First-principles data

r²SCAN run on CaPd5C3 (P-1) finished: average volume per atom = 13.9 Å³ per atom
r²SCAN run on NaNbO3 (Cmcm) finished: shear modulus G = 60 GPa, modulus of elasticity = 151 GPa
r2SCANh run on NaIrO2 (R-3m) finished: theoretical energy gap = 2.90 eV
r2SCAN+rVV10 run on Hg2GeBi4 (P-42m, no. 111) finished: formation energy = 0.21 eV per atom
r²SCAN run on α-aluminum(III) oxide finished: volumetric mass density = 3.99 g/cm³, decomposition energy ΔE_d (compound minus competing phases) = -313 meV/atom, energy of cohesion = 6.45 eV per atom [experiment: density = 4 g/cm³ (corundum, ruby), cohesive energy = 6.342 eV per atom (hexagonal, 0 K)]
r²SCAN run on Sr2Ga2Te5 (Pna21) finished: volumetric mass density = 5.01 g/cm³, decomposition energy ΔE_d (compound minus competing phases) = 35 meV/atom, energy of cohesion = 3.40 eV per atom
r2SCAN+rVV10 run on CoInIrS4 (Cm, no. 8) finished: magnetic moment per atom = 0.14 μB/atom
r²SCAN run on Mn2IrPtAlSi (P21/m, no. 11), (100) face finished: surface formation energy = 1.42 J/m2
r2SCAN+rVV10 run on ScNbSe4 (P3, no. 143) finished: theoretical energy gap = 0.00 eV
r²SCAN run on Ag2OF (Cmme) (remark: the magnetic order is undecided) finished: maximum local magnetic moment = 0.17 Bohr magnetons, magnetization = 0.00 T, absolute value of the spin polarization at E_F = 0.00 %, energy of the lowest non-ferromagnetic order relative to the ferromagnetic state = -3 meV per magnetic atom
r2SCAN+U run on Mn2WO5 (P21/c, no. 14) finished: average volume per atom = 13.1 Å³ per atom
r²SCAN run on Mn6TeO12 (R-3, no. 148) finished: shear modulus G = 83 GPa, modulus of elasticity = 216 GPa
PBEsol+DMFT at 600 K with a fixed double counting run on Ti3W6Co (P4/mmm, no. 123), double counting: fixed, bands: pbesol, kelvin: 600 finished: magnetic-ion character at the poorer band edge in DMFT, set to 0 if gapless or if a wide band determines the gap = 0.00 %
r²SCAN run on ZrTi2C (Cmcm, no. 63) finished: volumetric mass density = 5.31 g/cm³, decomposition energy ΔE_d (compound minus competing phases) = 32 meV/atom, energy of cohesion = 6.20 eV per atom, total density of states (TDOS) at E_F = 0.46 per eV per atom
B3LYP run on terbium titanate (C2/m, no. 12) (remark: 4f moments left out) finished: magnetic moment per atom = 0.00 μB/atom
r²SCAN run on CoZn (C2221, no. 20) finished: average volume per atom = 12.2 Å³ per atom
r²SCAN run on Ir2MnSn (I-4m2, no. 119) finished: bulk modulus K = 200 GPa
r2SCAN+U run on Li8Mn3Hf4O15 (Cm, no. 8) finished: bulk modulus K = 95 GPa
r²SCAN run on Mn23Si6 (Fm-3m, no. 225) finished: magnetic moment per atom = 0.20 μB/atom
r²SCAN run on AgPdNbO4 (Pmna) finished: average volume per atom = 12.7 Å³ per atom
r2SCAN+rVV10 run on ZrAsF (P21/c, no. 14) finished: volumetric mass density = 6.02 g/cm³, decomposition energy ΔE_d (compound minus competing phases) = 95 meV/atom, energy of cohesion = 5.62 eV per atom, total density of states (TDOS) at E_F = 0.18 per eV per atom
r²SCAN run on Cu2GeO5 (Pm, no. 6) (remark: the magnetic order is undecided) finished: maximum local magnetic moment = 0.60 Bohr magnetons, magnetization = 0.03 T, absolute value of the spin polarization at E_F = 23 %
r2SCAN+U run on TlFeO2 (P21, no. 4) finished: energy gain ΔE of the lowest spin order identified, collinear or noncollinear, vs. the candidate's own order = 18.5 meV per magnetic atom, energy gain of noncollinear order at fixed geometry = 14.5 meV per magnetic atom, angle between the closest noncollinear magnetic moments = 135 °, noncollinear (NCL) energy gain ΔE vs. the lowest collinear (CL) state = 18.5 meV per magnetic atom, noncoplanar energy gain ΔE vs. the lowest collinear or coplanar spin arrangement = 0.0 meV per magnetic atom, stabilisation of the most favourable collinear or non-collinear magnetic structure with respect to FM = 301 meV per magnetic atom
r²SCAN run on YIn3O6 (R-3, no. 148) finished: formation energy = -2.32 eV per atom
r2SCAN+rVV10 run on B2S2O9 (C2) finished: average volume per atom = 10.4 Å³ per atom
a learned potential, on a structure that the potential relaxed and DFT didn't run on CaYPt2 (Cmcm, no. 63) finished: mean atomic volume of the structure optimised with a machine-learned potential and not with DFT = 22.26 Å³ per atom, energy of formation ΔE_f from a machine-learned interatomic potential at the geometry optimized with that potential rather than DFT = -1.008 eV per atom, machine-learned force field energy above the hull of competing phases (MLFF-optimised geometry, not optimised by DFT) = 23 meV/atom
r²SCAN run on CoAl2 (P4/mmm, no. 123) finished: volumetric mass density = 4.27 g/cm³, energy of cohesion = 4.33 eV per atom, total density of states (TDOS) at E_F = 0.446 per eV per atom
PBE0 run on Ag2CuF6 (P21/c) finished: maximum local magnetic moment = 0.80 Bohr magnetons, magnetization = 0.00 T, energy of the lowest non-ferromagnetic order relative to the ferromagnetic state = -41 meV per magnetic atom
r²SCAN run on K2Pt3TiCl12 (P-1, no. 2) finished: magnetic moment per atom = 0.00 μB/atom
r2SCAN+rVV10 run on Pb2F3 (P-3, no. 147) finished: magnetic moment per atom = 0.00 μB/atom
r²SCAN run on ScRuSn2 (P42/mnm, no. 136) finished: formation energy = -0.28 eV per atom
HSE06 run on BaAu2SiS4 (I222, no. 23) finished: theoretical energy gap = 1.84 eV